Compound, Symmetry, System, Functional, Remark, Result
Au₂BaMg, #166, -, BEEF-vdW, doubtful: it includes the strain energy of another functional's geometry, formation energy per atom -0.66 eV atom⁻¹
CoFe₇, #139, -, MS0, doubtful: it includes the strain energy of another functional's geometry, formation energy per atom -0.05 eV atom⁻¹
Co₃GaMg₂, #194, -, PBEsol, without LO-TO splitting, highest Γ-point phonon frequency 328 cm⁻¹
Ti4FeZn, P4/mmm, "(110) surface, 8.3 Å film", MS0, doubtful, work function φ 3.95 eV
Li₂PdSb, #216, "neutral point defect Pd_Li (next to 4 Li and 4 Pd), 32-atom cell, from the pure elements", PET-OMAD-S (machine-learned potential), -, energy of formation 0.70 eV
Al₃Co₃NbTa, #99, -, MS1, "doubtful: a missing or small moment may come from starting with too little spin, or none", average DOS within approximately ±0.4 eV of the Fermi level 0.796 states/eV per atom
Ba2YInSe5, P21, "As substituting for Se (next to 1 Y), 1 in 20", r2SCAN+D3(BJ)-ATM, doubtful: it includes the strain energy of another functional's geometry, substitutional energy 2.78 eV
CoSiTi, #129, "neutral point defect Vac_Ti, 24-atom cell, from the pure elements", LDA, doubtful: it includes the strain energy of another functional's geometry, energy of formation 3.96 eV
SeSnTe(110) slab, #12, 11.4 Å film, r2SCAN, -, work function φ 4.80 eV
Au₆CuSn₁₂, #148, -, SevenNet-l3i5 (machine-learned potential), without LO-TO splitting, highest Γ-point phonon frequency 152 cm⁻¹
Te₃TiZr(010) slab, #11, 9.5 Å film, r2SCAN, -, average nearest-neighbor distance 2.722 Å; z_max − z_min of the slab's atomic positions 8.583 Å; minimum interatomic distance 2.576 Å
SrCuCrAs2, I-4m2, "Ca substituting for Sr, 1 in 5", MACE-MPA-0 (machine-learned potential), -, substitutional energy 0.31 eV
CoFe₄Si, -, "(101) film, about 11 Å thick (on the ordered crystal's own axes), with Mn for the outermost Fe", PBEsol, -, work function φ 4.10 eV
Al₃As₃GaSb(112̄0) slab, #156, 10.2 Å film, PBEsol, -, electron affinity (EA) 4.04 eV
F₅K₂Ti, #71, -, r2SCAN, -, V/N 16.9 Å³ per atom
Ga₃Ge₂IrScY₂, #38, -, PBEsol, -, Θ_D (elastic) 373.4 K
CdS₇Zn₆, #160, "neutral point defect Hᵢ, 42-atom cell", r2SCAN+D3(BJ), "doubtful: the moment doesn't fit the electron count, so bands are partly filled on this k-mesh", net spin magnetisation per cell 0.875 μ_B; highest spin moment of any atom 0.158 μ_B
LaZn2GaAl, -, "(100) film, about 10 Å thick ({100} on the underlying tetragonal axes), with Sn for the outermost Al", HSE06, -, work function φ 3.94 eV
BaIrP₂Rh, #119, "neutral point defect Vac_Ba, 25-atom cell, from the pure elements", r2SCAN, -, energy of formation 2.37 eV
RuV₅W₄(101) slab, #123, 8.9 Å film, r2SCAN, -, work function φ 3.84 eV
AgMgP(110) slab, #216, 10.7 Å film, PET-OMat-S (machine-learned potential), -, γ_surf 0.65 J/m2
CoFe₂Pt, #187, "point defect Al_Pt, 11.1% Al", PBEsol, -, unit-cell edge length a 2.624 Å; c-axis lattice parameter 8.216 Å; average distance from the dopant site to its 12 nearest neighbors 2.632 Å; relative change in mean atomic volume -0.769 %
Cu₄Pb₅Sn₃, #215, -, r2SCAN, -, theoretical density 9.460 g cm⁻³; average nearest-neighbor distance 2.839 Å; unit-cell edge length a 6.611 Å; average distance d_avg from Sn to the 4 nearest atoms 2.839 Å; average distance d_avg from Pb to the 4 nearest atoms 2.878 Å
Ta2Mo2S7Te, P3m1, "neutral S vacancy (site 7 of 7), 36-atom cell, from the pure elements", SG4, doubtful: it includes the strain energy of another functional's geometry, energy of formation 3.06 eV